Computed values

DD-PBE0 on HSE06 geometries gives B_Si–B_Si in α-quartz silica in P3221 (charge -1, spin 1/2, about C1 symmetry, nucleus: O with 1 B at 1.44 Å and 1 Si at 1.60 Å, 2.39 Å from the atom with the most spin) a ¹⁷O isotropic hyperfine coupling constant of -15.3 MHz, an anisotropic ¹⁷O hyperfine coupling constant b (A∥ = a + 2b) of -4.48 MHz, an oxygen-17 quadrupole coupling constant (QCC) of -6.68 MHz and a spin density integrated over the atom's Voronoi cell of 0.022 electrons. HSE06 gives P on Al's site in alpha-Al2O3 in R-3c (charge +1, spin 1/2, about C3 symmetry, nucleus: O with 1 P at 1.64 Å and 3 Al at 1.94 to 2.16 Å, 1.64 Å from the atom with the most spin, mean of 3 alike) (remark: this charge is never the stable one) a ¹⁷O isotropic hyperfine coupling constant of -50.7 MHz, an anisotropic ¹⁷O hyperfine coupling constant b (A∥ = a + 2b) of -9.57 MHz, an oxygen-17 quadrupole coupling constant (QCC) of -6.08 MHz, an asymmetry parameter η of 0.45, a spin density integrated over the atom's Voronoi cell of 0.053 electrons and a s-orbital spin population in the atom's PAW sphere of 0.006 electrons. DD-PBE0 on HSE06 geometries predicts that the point defect Mn_Hf in baddeleyite-type hafnium oxide (charge -1, spin 2, about C1 symmetry, nucleus: O with 3 Hf at 2.06 to 2.11 Å, 2.72 Å from the atom with the most spin) has a ¹⁷O isotropic hyperfine coupling constant of -2.19 MHz, an anisotropic ¹⁷O hyperfine coupling constant b (A∥ = a + 2b) of -1.03 MHz, an oxygen-17 quadrupole coupling constant (QCC) of 2.02 MHz and a spin density integrated over the atom's Voronoi cell of 0.016 electrons. PBEsol on HSE06 geometries gives Cu on Zn's site next to N on O's site in wurtzite ZnO in P63mc (charge 0, spin 1, about C1 symmetry, nucleus: O with 3 Zn at 1.96 to 1.97 Å and 1 Cu at 2.02 Å, 2.02 Å from the atom with the most spin, mean of 2 alike) a ¹⁷O isotropic hyperfine coupling constant of -7.67 MHz, an anisotropic ¹⁷O hyperfine coupling constant b (A∥ = a + 2b) of -5.40 MHz, an oxygen-17 quadrupole coupling constant (QCC) of -0.59 MHz and a spin density integrated over the atom's Voronoi cell of 0.076 electrons.